Relaxed structures from a DFT study of B on Ga's site at the As core of the perfect 60° dislocation in GaAs (F-43m)

They can include metastable forms and reference structures, such as a clean host or a free molecule. Learned potentials proposed many of the starting structures, and made any amorphous part.

The defect in the dipole's cell (As288BGa287), relaxed in r2SCAN:
576
Lattice="18.9511 -19.7375 -0.8986 22.6495 19.7375 0.508 0 0 16.0337" pbc="T T T"
As 24.821 -0.434 -0.225
As 23.006 -3.709 0.015
Ga 25.313 -2.872 0.016
Ga 23.174 -6.172 0.143
Ga 18.25 -2.879 0.058
As 20.645 -16.855 0.209
Ga 23.026 -16.023 0.206
As 23.188 -13.555 0.235
As 25.605 -10.275 0.231
Ga 20.924 -9.448 0.223
As 20.867 -6.988 0.163
As 27.955 -6.923 0.207
As 30.333 -3.437 0.19
Ga 16.125 -16.034 0.267
As 16.276 -13.579 0.325
Ga 25.553 -12.766 0.252
Ga 18.578 -12.733 0.264
As 18.619 -10.275 0.265
Ga 27.952 -9.444 0.272
Ga 16.237 -6.137 0.266
Ga 30.297 -5.995 0.273
As 15.957 -3.676 0.325
Ga 14.07 -9.487 0.38
As 14.011 -7.068 0.38
Ga 11.707 -3.026 0.412
As 11.152 -0.664 0.419
As 11.786 -10.288 0.508
Ga 32.875 -2.739 0.494
Ga 9.484 -6.368 0.618
As 7.171 -7.046 0.724
As 40.429 -0.435 0.663
As 33.502 -0.317 0.737
Ga 35.915 0.446 0.693
As 9.529 -3.988 0.764
As 36.462 2.869 0.837
Ga 5.184 -2.857 0.874
Ga 1.2 0.446 1.047
Ga 32.138 3.971 1.008
Ga 34.445 7.045 0.96
As 5.714 -0.439 1.073
Ga 8.139 0.328 1.072
As 8.826 2.74 1.14
As 29.902 3.112 1.145
As 32.132 6.36 1.06
Ga 27.564 7.078 1.241
Ga 29.821 10.284 1.164
Ga 11.368 3.43 1.266
As 11.317 5.987 1.253
Ga 13.65 6.913 1.329
As 13.656 9.437 1.277
As 27.528 9.498 1.258
Ga 16 10.266 1.35
Ga 25.335 13.588 1.339
Ga 25.445 3.744 1.414
As 18.391 6.12 1.41
As 25.315 6.189 1.354
Ga 20.698 6.965 1.405
As 20.664 9.431 1.377
Ga 22.97 10.276 1.352
As 23.029 12.734 1.38
As 16.063 12.756 1.355
Ga 18.425 13.555 1.397
As 25.514 16.041 1.418
As 16.22 2.762 1.468
As 23.21 2.86 1.506
Ga 18.526 3.643 1.494
As 18.624 16.02 1.458
Ga 21 16.864 1.465
As 14.521 -0.852 1.641
Ga 16.655 0.301 1.697
Ga 23.619 0.421 1.736
As 21.364 -0.44 1.757
As 28.272 -0.357 1.775
As 19.514 -3.715 2.028
Ga 21.789 -2.88 1.988
As 26.597 -3.658 2.065
B 14.9 -2.974 2.075
Ga 28.944 -2.772 2.123
Ga 30.268 0.905 2.067
Ga 19.537 -16.017 2.222
Ga 22.039 -12.73 2.241
As 22.09 -10.265 2.229
Ga 24.421 -9.453 2.225
As 17.416 -7.01 2.226
As 24.385 -6.977 2.162
Ga 19.693 -6.167 2.16
Ga 26.712 -6.138 2.187
As 17.202 -16.881 2.258
As 19.708 -13.557 2.261
Ga 15.182 -12.729 2.344
As 29.118 -10.325 2.295
Ga 17.481 -9.455 2.276
As 31.474 -6.89 2.309
As 12.987 -3.777 2.329
As 15.199 -10.295 2.371
Ga 12.914 -6.218 2.395
Ga 10.661 -9.493 2.535
Ga 33.853 -6.125 2.454
As 34.014 -3.639 2.506
As 10.65 -7.087 2.59
Ga 36.453 -2.863 2.569
As 36.971 -0.432 2.686
Ga 39.355 0.422 2.677
Ga 6.081 -6.206 2.752
Ga 8.477 -3.096 2.789
Ga 32.571 0.731 2.785
As 6.174 -3.775 2.853
Ga 35.464 3.79 2.861
As 35.541 6.212 2.942
As 2.274 -0.412 3.045
As 33.172 3.087 2.98
As 9.059 -0.729 3.098
Ga 4.653 0.438 3.075
As 5.206 2.866 3.106
Ga 7.655 3.619 3.137
Ga 31.005 7.13 3.087
As 30.983 9.534 3.144
Ga 28.763 3.911 3.166
As 7.76 6.111 3.162
As 28.725 6.32 3.227
Ga 10.142 6.879 3.234
As 12.688 2.644 3.292
As 24.115 9.457 3.348
Ga 12.486 10.314 3.259
Ga 26.397 10.308 3.277
As 26.431 12.744 3.326
Ga 13.188 0.15 3.425
As 26.599 2.918 3.424
Ga 14.985 3.615 3.424
As 14.877 6.105 3.355
As 21.882 6.159 3.414
Ga 17.202 6.955 3.398
Ga 24.16 7.008 3.361
As 17.178 9.435 3.362
Ga 19.507 10.259 3.38
As 19.573 12.726 3.398
Ga 21.903 13.563 3.394
Ga 24.44 16.891 3.438
As 19.763 2.855 3.524
Ga 22.036 3.704 3.493
As 22.103 16.022 3.459
As 17.915 -0.437 3.74
Ga 20.169 0.414 3.724
Ga 27.043 0.5 3.727
As 24.822 -0.432 3.784
As 15.965 -3.657 3.867
As 23.005 -3.707 4.022
Ga 18.262 -2.875 3.962
Ga 25.313 -2.87 4.026
Ga 23.174 -6.171 4.15
As 20.646 -16.855 4.218
Ga 23.027 -16.023 4.215
As 23.189 -13.556 4.245
As 25.605 -10.275 4.24
Ga 20.925 -9.447 4.23
As 20.867 -6.987 4.172
As 27.955 -6.923 4.216
Ga 16.23 -6.12 4.174
As 30.333 -3.437 4.2
Ga 16.125 -16.034 4.276
As 16.277 -13.579 4.334
Ga 25.554 -12.766 4.26
Ga 18.579 -12.734 4.275
As 18.62 -10.277 4.275
Ga 27.953 -9.444 4.279
Ga 30.297 -5.995 4.282
Ga 14.072 -9.476 4.388
As 14.009 -7.053 4.389
Ga 11.728 -3.019 4.359
As 11.152 -0.66 4.395
As 11.789 -10.283 4.517
Ga 32.876 -2.739 4.503
Ga 9.488 -6.366 4.618
As 7.174 -7.044 4.729
As 9.537 -3.986 4.72
As 40.429 -0.435 4.672
As 33.502 -0.317 4.745
Ga 35.915 0.446 4.702
As 36.462 2.869 4.846
Ga 5.182 -2.855 4.881
Ga 32.139 3.973 5.016
Ga 34.446 7.048 4.966
As 5.713 -0.438 5.08
Ga 8.138 0.33 5.076
Ga 1.201 0.446 5.056
As 8.825 2.74 5.145
As 32.133 6.362 5.068
As 29.903 3.112 5.152
Ga 27.565 7.079 5.248
Ga 29.822 10.286 5.169
Ga 11.371 3.415 5.26
As 11.32 5.979 5.253
Ga 13.651 6.912 5.334
As 13.657 9.437 5.284
As 27.529 9.499 5.264
Ga 25.337 13.591 5.347
Ga 25.444 3.744 5.421
As 18.406 6.152 5.418
As 25.315 6.19 5.361
Ga 20.711 6.983 5.413
As 20.671 9.444 5.385
Ga 16.001 10.266 5.357
Ga 22.975 10.283 5.359
As 23.032 12.739 5.388
As 16.063 12.757 5.363
Ga 18.425 13.555 5.405
As 25.513 16.043 5.427
As 16.255 2.835 5.476
As 23.209 2.86 5.513
Ga 18.556 3.686 5.503
As 18.624 16.02 5.467
Ga 21.001 16.864 5.474
As 14.45 -0.53 5.577
Ga 16.682 0.391 5.69
Ga 23.62 0.421 5.746
As 21.363 -0.437 5.767
As 28.272 -0.357 5.784
As 19.462 -3.71 6.002
Ga 14.928 -2.923 6.003
Ga 21.752 -2.882 5.978
As 26.596 -3.658 6.074
Ga 28.943 -2.772 6.132
Ga 30.268 0.904 6.076
Ga 19.538 -16.016 6.231
Ga 22.039 -12.729 6.25
As 22.089 -10.263 6.238
Ga 24.42 -9.452 6.234
As 17.389 -6.966 6.195
As 24.382 -6.975 6.171
Ga 19.679 -6.161 6.16
Ga 26.711 -6.139 6.196
As 17.202 -16.881 6.267
As 19.708 -13.557 6.271
As 29.119 -10.327 6.301
Ga 17.47 -9.423 6.267
As 31.474 -6.89 6.317
Ga 15.183 -12.724 6.351
As 15.199 -10.289 6.378
Ga 12.872 -6.262 6.412
As 12.758 -3.852 6.387
Ga 10.642 -9.519 6.545
Ga 33.853 -6.124 6.463
As 34.014 -3.638 6.515
As 10.616 -7.122 6.6
Ga 36.454 -2.863 6.578
As 36.972 -0.431 6.695
Ga 39.356 0.422 6.686
Ga 6.085 -6.203 6.757
As 6.192 -3.773 6.85
Ga 8.504 -3.097 6.772
Ga 32.572 0.732 6.793
Ga 35.464 3.793 6.869
As 35.541 6.215 6.949
As 33.172 3.088 6.988
As 9.06 -0.725 7.101
As 2.274 -0.41 7.054
Ga 4.654 0.439 7.084
As 5.207 2.866 7.115
Ga 7.657 3.619 7.145
Ga 30.997 7.117 7.096
Ga 28.76 3.904 7.174
As 7.76 6.111 7.17
As 28.719 6.312 7.235
Ga 10.143 6.877 7.238
As 30.967 9.518 7.152
As 12.672 2.704 7.322
Ga 12.487 10.314 7.267
Ga 26.399 10.309 7.285
As 26.435 12.746 7.333
As 26.596 2.914 7.432
Ga 14.991 3.637 7.436
As 14.879 6.122 7.365
As 21.884 6.162 7.422
Ga 17.207 6.966 7.408
Ga 24.163 7.01 7.37
As 17.18 9.444 7.371
As 24.117 9.459 7.356
Ga 19.51 10.264 7.389
As 19.574 12.73 7.407
Ga 21.905 13.566 7.402
Ga 24.441 16.893 7.447
Ga 13.153 0.24 7.458
As 19.767 2.861 7.533
Ga 22.04 3.706 7.503
As 22.104 16.024 7.468
As 17.9 -0.441 7.741
Ga 20.158 0.415 7.729
Ga 27.04 0.497 7.736
As 24.82 -0.433 7.793
As 22.985 -3.706 8.02
Ga 18.325 -2.878 8.013
Ga 25.299 -2.873 8.027
As 16.087 -3.741 8.066
As 20.646 -16.853 8.228
Ga 23.027 -16.022 8.224
As 25.604 -10.274 8.249
Ga 20.919 -9.442 8.236
As 20.857 -6.982 8.174
As 27.953 -6.924 8.225
Ga 16.264 -6.179 8.227
Ga 23.166 -6.168 8.155
As 30.329 -3.438 8.209
Ga 16.125 -16.031 8.283
As 16.276 -13.576 8.341
As 23.188 -13.554 8.254
Ga 25.554 -12.766 8.269
Ga 18.574 -12.721 8.277
As 18.61 -10.26 8.272
Ga 27.952 -9.446 8.288
Ga 30.296 -5.996 8.291
Ga 14.068 -9.477 8.398
As 14.013 -7.056 8.398
Ga 11.656 -3.018 8.415
As 11.143 -0.646 8.408
As 11.786 -10.288 8.526
Ga 32.874 -2.739 8.512
Ga 9.479 -6.369 8.632
As 7.166 -7.049 8.739
As 40.431 -0.434 8.681
Ga 35.915 0.446 8.71
As 9.482 -3.986 8.753
As 33.502 -0.317 8.753
Ga 5.192 -2.857 8.882
As 36.462 2.87 8.853
Ga 32.137 3.97 9.024
Ga 34.445 7.044 8.976
As 5.717 -0.439 9.089
Ga 8.141 0.328 9.084
Ga 1.203 0.447 9.066
As 32.131 6.358 9.076
As 8.825 2.742 9.156
As 29.901 3.108 9.161
Ga 29.816 10.282 9.179
Ga 11.358 3.45 9.284
As 11.316 6 9.269
Ga 13.652 6.921 9.346
Ga 27.563 7.076 9.257
As 13.657 9.443 9.294
As 27.524 9.496 9.273
Ga 25.444 3.743 9.431
As 18.406 6.154 9.427
As 25.314 6.189 9.371
Ga 20.712 6.984 9.422
As 20.672 9.445 9.394
Ga 16.002 10.271 9.367
Ga 22.977 10.283 9.368
As 23.034 12.74 9.396
As 16.065 12.76 9.372
Ga 18.426 13.557 9.415
Ga 25.339 13.591 9.354
As 25.52 16.043 9.431
As 16.254 2.837 9.485
As 23.209 2.861 9.523
Ga 18.556 3.689 9.512
As 18.626 16.022 9.476
Ga 21.004 16.865 9.484
As 14.451 -0.54 9.578
Ga 16.679 0.391 9.697
As 21.36 -0.439 9.773
As 28.27 -0.359 9.792
Ga 23.615 0.422 9.753
As 19.503 -3.711 10.046
Ga 21.78 -2.881 10.006
As 26.583 -3.659 10.081
Ga 14.936 -2.926 10.091
Ga 28.934 -2.774 10.139
Ga 30.268 0.901 10.084
Ga 19.536 -16.008 10.238
As 22.083 -10.259 10.245
Ga 24.416 -9.45 10.242
As 17.409 -6.997 10.241
As 24.375 -6.973 10.178
Ga 19.689 -6.164 10.176
Ga 26.705 -6.139 10.203
As 17.202 -16.878 10.274
As 19.703 -13.545 10.278
Ga 22.036 -12.725 10.257
As 29.118 -10.323 10.313
Ga 17.478 -9.443 10.291
As 31.474 -6.89 10.326
Ga 15.181 -12.726 10.36
As 15.198 -10.292 10.387
Ga 12.872 -6.27 10.42
As 12.757 -3.858 10.397
Ga 33.853 -6.124 10.472
As 34.015 -3.638 10.523
Ga 10.639 -9.522 10.552
As 10.615 -7.124 10.609
Ga 36.454 -2.862 10.586
As 36.972 -0.43 10.703
Ga 39.355 0.424 10.694
Ga 6.079 -6.207 10.768
Ga 8.471 -3.094 10.803
Ga 32.571 0.731 10.801
As 6.169 -3.776 10.868
Ga 35.463 3.79 10.878
As 33.172 3.086 10.997
As 35.54 6.212 10.958
As 9.055 -0.726 11.115
As 2.278 -0.412 11.063
Ga 4.657 0.436 11.093
As 5.207 2.864 11.124
Ga 30.996 7.115 11.104
Ga 7.656 3.618 11.156
Ga 28.759 3.902 11.183
As 7.76 6.111 11.18
As 28.717 6.31 11.244
As 30.965 9.516 11.161
As 12.67 2.705 11.329
Ga 10.14 6.883 11.255
Ga 12.487 10.315 11.278
Ga 26.396 10.307 11.294
As 26.43 12.743 11.343
As 26.595 2.912 11.441
Ga 14.99 3.636 11.445
As 14.879 6.122 11.375
As 21.883 6.16 11.431
Ga 17.207 6.966 11.418
Ga 24.161 7.008 11.379
As 17.181 9.444 11.38
As 24.114 9.457 11.365
Ga 19.511 10.264 11.398
As 19.576 12.73 11.416
Ga 21.907 13.566 11.411
Ga 13.148 0.239 11.456
As 19.765 2.859 11.541
Ga 22.038 3.704 11.512
As 22.111 16.024 11.476
Ga 24.451 16.89 11.456
As 17.897 -0.445 11.748
Ga 20.155 0.412 11.736
Ga 27.039 0.496 11.744
As 24.818 -0.434 11.8
Ga 18.324 -2.88 12.038
Ga 25.299 -2.873 12.047
As 22.986 -3.706 12.052
As 20.645 -16.852 12.233
Ga 23.026 -16.022 12.231
As 20.859 -6.982 12.193
As 27.952 -6.922 12.232
Ga 23.168 -6.168 12.17
As 16.086 -3.74 12.156
As 30.33 -3.437 12.214
Ga 16.125 -16.032 12.292
As 16.276 -13.577 12.35
As 23.187 -13.554 12.26
Ga 25.552 -12.766 12.277
Ga 18.574 -12.721 12.294
As 18.61 -10.26 12.3
As 25.603 -10.274 12.256
Ga 20.919 -9.442 12.25
Ga 27.951 -9.443 12.297
Ga 16.263 -6.179 12.254
Ga 30.295 -5.994 12.298
Ga 14.068 -9.48 12.406
As 14.013 -7.06 12.407
Ga 11.653 -3.025 12.418
As 11.146 -0.652 12.415
As 11.785 -10.29 12.533
Ga 32.874 -2.739 12.52
Ga 9.478 -6.37 12.641
As 7.165 -7.05 12.748
As 40.43 -0.434 12.688
Ga 35.914 0.446 12.719
As 9.48 -3.988 12.766
As 33.502 -0.317 12.762
Ga 5.193 -2.859 12.907
As 36.462 2.87 12.862
Ga 32.138 3.969 13.033
Ga 34.445 7.043 12.984
As 5.717 -0.44 13.101
Ga 8.142 0.328 13.1
Ga 1.202 0.447 13.071
As 32.131 6.358 13.085
As 8.825 2.74 13.167
As 29.902 3.109 13.169
Ga 29.815 10.28 13.188
Ga 11.363 3.433 13.302
As 11.317 5.99 13.281
Ga 27.561 7.075 13.266
As 13.657 9.439 13.304
As 27.523 9.495 13.283
Ga 25.441 3.741 13.44
As 18.404 6.149 13.436
As 25.312 6.187 13.38
Ga 13.651 6.915 13.358
Ga 20.71 6.981 13.43
As 20.67 9.443 13.403
Ga 16.002 10.267 13.377
Ga 22.975 10.282 13.377
As 23.033 12.739 13.406
As 16.064 12.757 13.381
Ga 18.426 13.556 13.423
Ga 25.338 13.59 13.366
As 25.521 16.042 13.448
As 16.251 2.831 13.493
As 23.206 2.857 13.533
Ga 18.553 3.683 13.52
As 18.626 16.021 13.483
Ga 21.004 16.865 13.49
As 14.457 -0.558 13.587
Ga 16.679 0.386 13.707
As 21.358 -0.442 13.78
As 28.272 -0.359 13.801
Ga 23.615 0.418 13.761
Ga 21.752 -2.884 14.033
As 19.46 -3.71 14.093
As 26.596 -3.658 14.089
Ga 28.942 -2.773 14.147
Ga 30.268 0.902 14.093
Ga 19.537 -16.016 14.246
As 24.382 -6.976 14.187
Ga 19.682 -6.16 14.192
Ga 26.71 -6.139 14.212
Ga 14.932 -2.929 14.187
As 17.202 -16.881 14.283
As 19.707 -13.556 14.286
Ga 22.038 -12.729 14.265
As 22.088 -10.263 14.253
As 29.117 -10.324 14.321
Ga 24.419 -9.452 14.25
Ga 17.469 -9.424 14.315
As 17.394 -6.967 14.282
As 31.474 -6.89 14.334
Ga 15.183 -12.727 14.368
As 15.198 -10.293 14.395
Ga 12.871 -6.274 14.428
As 12.747 -3.864 14.4
Ga 33.853 -6.124 14.48
As 34.014 -3.638 14.53
Ga 10.64 -9.523 14.56
As 10.614 -7.126 14.617
Ga 36.454 -2.863 14.594
As 36.972 -0.431 14.711
Ga 39.355 0.423 14.701
Ga 6.084 -6.205 14.779
Ga 8.505 -3.097 14.834
Ga 32.571 0.732 14.81
As 6.194 -3.774 14.887
Ga 35.464 3.791 14.887
As 33.172 3.087 15.006
As 35.541 6.214 14.968
As 9.071 -0.724 15.129
As 2.274 -0.411 15.07
Ga 4.653 0.438 15.101
As 5.205 2.866 15.132
Ga 30.996 7.116 15.112
Ga 7.655 3.618 15.165
Ga 28.76 3.904 15.191
As 7.759 6.111 15.188
As 30.966 9.517 15.169
As 12.676 2.661 15.344
As 28.718 6.311 15.252
Ga 10.14 6.881 15.262
Ga 12.486 10.314 15.286
Ga 26.397 10.307 15.304
As 26.596 2.913 15.449
As 14.876 6.106 15.385
As 21.88 6.156 15.439
Ga 17.201 6.955 15.428
Ga 24.159 7.006 15.388
As 17.178 9.435 15.389
As 24.114 9.456 15.374
Ga 19.507 10.259 15.407
As 19.573 12.726 15.424
As 26.433 12.744 15.353
Ga 21.903 13.564 15.42
Ga 13.169 0.162 15.485
As 19.76 2.849 15.55
Ga 14.98 3.615 15.457
Ga 22.034 3.7 15.522
As 22.104 16.023 15.485
Ga 24.441 16.891 15.464
Ga 20.158 0.404 15.745
As 17.898 -0.447 15.757
Ga 27.041 0.497 15.752
